Crystal & System & Theory & Remark & Formation energy of the most favorable site in the +2 charge state [eV] & Formation energy of the most favorable site in the 0 charge state [eV] \\
\hline
V_O in low-density a-InGaZnO4 (5.53 g/cm³) & sample #8 (168 atoms), Fermi level at the CBM, relative to ½O2 & HSE06 & a learned potential made the glass; not checked against measurements & 2.86 & 2.60 \\